First-principles data

## clean (111)-oriented platinum surface, one impact of a neutral 6.8 eV Xe atom, incident at 30° from the normal, on a line that passes 0.61 Å from Pt at the top and 0.42 Å from Pt 2.3 Å below the top, slab at 0 K, at the moment of the greatest force on the projectile
r²SCAN+rVV10 on r²SCAN geometries results
remark: not checked against measurements; one trajectory, not a mean
potential energy (relative to the slab at rest and the projectile far away): 4.04 eV

## reaction Al(CH3CH(CH2)CH3)2(Cp)* → Al(CH3CH(CH2)CH3)(Cp)* + CH3CH(CH2)CH3* on Al-terminated θ-CuAl2(001)
harmonic transition-state theory on optB88-vdW//rev-vdW-DF2 results
remark: the same calculation in rev-vdW-DF2 missed its lab check on barriers
log10 of the forward rate constant in s⁻¹ (200 °C): 9.6
log10 of the forward rate constant in s⁻¹ (300 °C): 10.3
log10 of the forward rate constant in s⁻¹ (400 °C): 10.7
log10 of the reaction probability per collision from the gas (300 °C): 0.0

## graphene-supported Pt_5 cluster, unreacted with the surface
rev-vdW-DF2 results
remark: the same calculation in r2SCAN+rVV10 missed its lab check; the flat form may be barely stable, or a saddle
energy of the heaped or upright form less the flat-lying form: -1.67 eV

## a shorted capacitor of wurtzite AlN (0001) between Zr-ended ZrB2(0001) electrodes, 8 cation planes thick, AlB2-type ZrB2 strained to fit the film, abrupt single-domain model
LDA on r²SCAN+rVV10 geometries results
remark: the same calculation in r2SCAN+rVV10 missed its lab check; includes any change in the interface's bonding
change in the electron barrier on polarization switching (pointing away from the electrode minus toward it): -2.05 eV

## CH₃CHCH₂ on the Co/Si-terminated (110) surface of CoSi₂
rev-vdW-DF2 results
remark: this method missed its lab check on binding energies
harmonic free energy of adsorption at 10 Pa (200 °C): 0.00 eV
harmonic free energy of adsorption at 10 Pa (300 °C): 0.27 eV
harmonic free energy of adsorption at 10 Pa (400 °C): 0.55 eV

## surface reaction SiI(ads) → I(ads) + Si(ads) on Si-terminated t-WSi₂(112), t = tetragonal
rev-vdW-DF2 results
remark: not checked against measurements
reaction energy (each species adsorbed separately): -0.53 eV

## K₄P₃ in Cmcm, no. 63, r2SCAN structure, axes a < b < c
LAK + Boltzmann transport with a constant mean free path results
remark: the same calculation in r2SCAN missed its lab check; without dispersion, so weakly bound layers or chains may lie too far apart; a component's sign depends on the scattering that is assumed; so anisotropic that a polycrystal's value can lie far from the mean; numerically unsure, as it hardly conducts in one direction
ordinary weak-field Hall coefficient at 295 K (negative if electron-like) (field along a): 121 ×10⁻¹⁰ m³/C
ordinary weak-field Hall coefficient at 295 K (negative if electron-like) (field along b): -1.58 ×10⁻¹⁰ m³/C
ordinary weak-field Hall coefficient at 295 K (negative if electron-like) (field along c): -4.59 ×10⁻¹⁰ m³/C
ordinary weak-field Hall coefficient at 295 K (negative if electron-like) (averaged over directions): 38.3 ×10⁻¹⁰ m³/C

## single Cu adatom on monolayer h-BN
transition-state theory on HSE06//r²SCAN+rVV10 with r²SCAN+rVV10's prefactor results
remark: the same calculation in r2SCAN+rVV10 missed its lab check on barriers; only a scale, as the barrier is under 3 kT
rate per path of hopping in the easiest direction (25 °C): 1.1e+11 s⁻¹
rate per path of hopping in the easiest direction (100 °C): 1.9e+11 s⁻¹
rate per path of hopping in the easiest direction (250 °C): 3.7e+11 s⁻¹
rate per path of hopping in the easiest direction (400 °C): 5.4e+11 s⁻¹

## PbSe₂Ta in P6̄m2, no. 187, r2SCAN structure
r²SCAN+SOC results
remark: the lattice has imaginary phonons at 295 K in one or more functionals
ballistic conductance per area (across the (0001) plane): 0.161 ×10¹⁵ S/m²
ballistic conductance per area (across the (10-10) plane): 0.414 ×10¹⁵ S/m²
ballistic conductance per area (across the (11-20) plane): 0.397 ×10¹⁵ S/m²
ballistic conductance per area (across the (10-11) plane): 0.411 ×10¹⁵ S/m²

## O-site N dopant in amorphous InGaZnO (In/Ga/Zn = 5/1/6), at an O site originally bonded to Zn at 1.91 Å, Zn at 1.93 Å, Zn at 1.94 Å, Zn at 1.98 Å, Fermi level at the conduction band minimum, against ½N2 and ½O2
DFT-HSE06 results
remark: a learned potential made the glass; not checked against measurements, and a related check on crystals missed; one site in one model
formation energy (charge +1): 6.19 eV
formation energy (charge -1): 4.23 eV

## GaInO₄Zn in P2/m, no. 10, Co substitutional on Ga, Ga and Zn ordered in rows, charge +1, spin 3/2, about Cs symmetry, nucleus: O with 1 Co at 1.84 Å, 1 Ga at 1.93 Å and 1 Zn at 2.04 Å, 1.84 Å from the atom with the most spin, mean of 2 alike
PBEsol on HSE06 geometries results
remark: the ground state is unsure
isotropic ¹⁷O hyperfine coupling a: -15.1 MHz
axial ¹⁷O hyperfine coupling b (A∥ = a + 2b): -2.62 MHz
quadrupole coupling eQVzz/h of ¹⁷O: 4.43 MHz
net spin on the atom (in its Voronoi cell): 0.243 electrons

## amorphous indium-gallium oxide (3:1 In:Ga), In atom (bonded to 5 O at 2.10 to 2.24 Å), defect-free, quenched sample 2
LAK on r²SCAN geometries results
remark: such values missed their lab check, which had only other elements; a learned potential made the glass
quadrupole coupling C_Q of ¹¹⁵In: 266 MHz